Simulation summary

ScTiCu4GaAl (P4/mmm) by LAK -> volume per atom 14.5 A^3/atom
In5NP2As2 (R3m) by r2SCAN+SOC -> volume per atom 24.6 A^3/atom